First-principles data

tin(IV) oxide (SnO₂) in C2/m
functional: r2SCAN
lattice parameter a: 14.91 Å
b lattice parameter: 3.197 Å
c: 4.830 Å
calculated density: 6.529 g/cm3
average nearest-neighbour interatomic distance: 2.056 Å
conventional unit cell angle β: 92.76 deg
measured: SnO2 (cassiterite, P42/mnm): density 7 g/cm³ (synthetic)

NbMo2 in P-3m1, (10-10) surface, 15.5 Å film
functional: r2SCAN
E_surf: 3.0 J/m2

Al₄Pt₃TiY₂ in P4̄m2
functional: PBEsol
electronic DOS in a window of about ±0.4 eV centered on the Fermi energy: 0.691 states/eV per atom

CoNiSi in Pnma
functional: r2SCAN
electronic DOS in a window of about ±0.4 eV centered on the Fermi energy: 0.768 states/eV per atom

TiHf₄SSe₉ in Cm
functional: r²SCAN+rVV10
hole eff. mass (directional harmonic avg.): 0.254 mₑ

V2IrTe6 in C2/m
functional: r2SCAN
magnetization M: 0.4 Bohr magnetons per atom

CoIr₄La₂As₃ in P4̄m2
functional: PBEsol+DMFT
largest screened d-shell local moment in the paramagnetic phase: 1.406 Bohr magnetons
maximum instantaneous local moment of a d shell: 1.798 Bohr magnetons

AgScLa₂ in P4mm, (110) facet, 5.0 Å thick film
functional: r2SCAN
workfunction: 2.9 eV